Pt4Cu2Al9 (P-1) was studied in r2SCAN+SOC, where its density of states N(E) averaged over approximately E_F ± 0.4 eV equals 0.204 states/eV per atom.
Ru substituting for Ir (site 1 of 2) in Hf2Ir2CoNiAl2 (P-4m2) (1 in 8) was studied in r2SCAN (remark: doubtful), where its density of states N(E) averaged over approximately E_F ± 0.4 eV equals 0.373 states/eV per atom, its spin polarisation in the vicinity of the Fermi level equals 32.51 %, its total spin moment per cell equals 4.048 Bohr magnetons and its largest local magnetic moment (spin contribution) equals 1.348 Bohr magnetons.
A neutral vacant sulfur site (6-fold site) in La₆YS₈ (I4/mmm, No. 139) (30-atom cell) was studied in HSE06, where its density of states N(E) averaged over approximately E_F ± 0.4 eV equals 0.315 states/eV per atom.
Within LDA (VWN), a neutral manganese antisite on the gold site (site 2 of 3) in MnAu₅Cu₂ (Pbam, No. 55) (32-atom cell) is found to have a density of states N(E) averaged over approximately E_F ± 0.4 eV of 0.419 states/eV per atom, a spin polarisation in the vicinity of the Fermi level of -30.63 %, a total spin moment per cell of 20.56 Bohr magnetons and a largest local magnetic moment (spin contribution) of 3.864 Bohr magnetons.
PbNbF₆ (Fm3̄m, No. 225) was studied in BEEF-vdW, where its density of states N(E) averaged over approximately E_F ± 0.4 eV equals 1.027 states/eV per atom.
Within r2SCAN+rVV10, a neutral vacant tellurium site (site 2 of 2) in La₈SnBi₃Te₄ (R3̄m, No. 166) (32-atom cell) is found to have a density of states N(E) averaged over approximately E_F ± 0.4 eV of 0.472 states/eV per atom.
Within PBEsol, aluminum substituting for indium in Y₆PtIn₂ (P6̄2m, No. 189) (1 in 6) is found to have a density of states N(E) averaged over approximately E_F ± 0.4 eV of 1.342 states/eV per atom.
Within r2SCAN, Mg substituting for V in A15 V3Ir (Pm-3n) (1 in 24) is found to have a density of states N(E) averaged over approximately E_F ± 0.4 eV of 0.678 states/eV per atom.
Within HSE06, ordered Zr₀.₅Ti₀.₅Sb (P2₁, No. 4) is found to have a density of states N(E) averaged over approximately E_F ± 0.4 eV of 0.409 states/eV per atom.
Indium substituting for tin in Zr₆PdSn₂ (P31m, No. 157) (1 in 6) was studied in PBEsol, where its density of states N(E) averaged over approximately E_F ± 0.4 eV equals 1.003 states/eV per atom.
Tin substituting for titanium (site 1 of 2) in Ti₃C₂O (C2/m, No. 12) (1 in 18) was studied in HSE06, where its density of states N(E) averaged over approximately E_F ± 0.4 eV equals 0.246 states/eV per atom.
Within AM05, YbCu₂ (P6₃/mmc, No. 194) (remark: doubtful: the average over energy may be far from the value at the Fermi level itself, and can even change the other way) is found to have a density of states N(E) averaged over approximately E_F ± 0.4 eV of 0.487 states/eV per atom.
Vanadium substituting for titanium in TiAl₂ (I4₁/amd, No. 141) (1 in 8) was studied in HISS, where its density of states N(E) averaged over approximately E_F ± 0.4 eV equals 0.340 states/eV per atom.
Zinc substituting for silver in Ba₃Pd₇Ag₂ (C2/m, No. 12) (1 in 6) was studied in PBEsol, where its density of states N(E) averaged over approximately E_F ± 0.4 eV equals 0.324 states/eV per atom.
Within HISS, D024 TiPt3 (P63/mmc) is found to have a density of states N(E) averaged over approximately E_F ± 0.4 eV of 0.224 states/eV per atom.
Within PBEsol, Ta5VNi2 (P-4m2) is found to have a density of states N(E) averaged over approximately E_F ± 0.4 eV of 1.081 states/eV per atom, a highest Γ-point phonon frequency of the simulation cell of 316.8 cm^-1 and a formation energy referenced to the Pm3̄n phases of Ta₃Ni and V₃Ni of 22.84 meV atom⁻¹.
Within PBEsol, a neutral zinc antisite on the silver site (14-fold site) in RhAg₃Zn₄ (P4/mmm, No. 123) (32-atom cell) is found to have a density of states N(E) averaged over approximately E_F ± 0.4 eV of 0.266 states/eV per atom.
TiRh₄Zn₂Al (P4/mmm, No. 123) was studied in rMS-RPBEl, where its density of states N(E) averaged over approximately E_F ± 0.4 eV equals 0.242 states/eV per atom.
Niobium substituting for titanium in TiTaCr₄ (F4̄3m, No. 216) (1 in 4) was studied in HSEsol, where its density of states N(E) averaged over approximately E_F ± 0.4 eV equals 0.442 states/eV per atom.
Within PBEsol, HfIrPtNi (Pmmm, No. 47) is found to have a density of states N(E) averaged over approximately E_F ± 0.4 eV of 0.669 states/eV per atom, a spin polarisation in the vicinity of the Fermi level of -0.50 % and a largest local magnetic moment (spin contribution) of 0.013 Bohr magnetons.
A neutral carbon interstitial in TiNbZn₂ (P4/mmm, No. 123) (32-atom cell) was studied in r2SCAN, where its density of states N(E) averaged over approximately E_F ± 0.4 eV equals 0.599 states/eV per atom.
Silver substituting for iridium in L10 VIr (P4/mmm, No. 123) (1 in 16) was studied in HSE06 (remark: doubtful: the cells may differ in a second way, such as a distortion that only some of them made, so their differences needn't come from the stated change), where its density of states N(E) averaged over approximately E_F ± 0.4 eV equals 0.565 states/eV per atom.
EuPt₂Si₂ (Fmmm, No. 69) was studied in PBEsol (remark: doubtful: the average over energy may be far from the value at the Fermi level itself, and can even change the other way), where its density of states N(E) averaged over approximately E_F ± 0.4 eV equals 1.498 states/eV per atom.
A neutral nitrogen interstitial in Pt₃Ag (P6̄m2, No. 187) (36-atom cell) was studied in HSE06, where its density of states N(E) averaged over approximately E_F ± 0.4 eV equals 0.660 states/eV per atom.
Ca₄HfNb₃N₈ (R3̄m, No. 166) was studied in r2SCAN, where its density of states N(E) averaged over approximately E_F ± 0.4 eV equals 0.295 states/eV per atom.
A neutral yttrium antisite on the iron site in Y₃Fe₄Si₄ (I4̄3m, No. 217) (33-atom cell) was studied in r2SCAN+rVV10, where its density of states N(E) averaged over approximately E_F ± 0.4 eV equals 0.605 states/eV per atom.
Y₃O (R3̄c, No. 167) was studied in LDA, where its density of states N(E) averaged over approximately E_F ± 0.4 eV equals 1.097 states/eV per atom.
Platinum substituting for aluminum (site 2 of 2) in D022 TiAl₃ (1 in 27) was studied in PBEsol, where its density of states N(E) averaged over approximately E_F ± 0.4 eV equals 0.535 states/eV per atom.
Within r2SCAN, Zr₂MoB₆ (P6/mmm, No. 191) is found to have a density of states N(E) averaged over approximately E_F ± 0.4 eV of 0.356 states/eV per atom.
A neutral Al-on-Hf antisite (site 2 of 5) in Hf12ZrAl3 (P4/mmm) (32-atom cell) was studied in AM05, where its density of states N(E) averaged over approximately E_F ± 0.4 eV equals 1.008 states/eV per atom.
Within r2SCAN+rVV10, a neutral rhodium antisite on the magnesium site (next to 3 Rh) in Ba₄Mg₂RhCu (P6̄m2, No. 187) (32-atom cell) is found to have a density of states N(E) averaged over approximately E_F ± 0.4 eV of 0.843 states/eV per atom.
MgIrGe (P4/nmm, No. 129) was studied in HSE06, where its density of states N(E) averaged over approximately E_F ± 0.4 eV equals 0.318 states/eV per atom.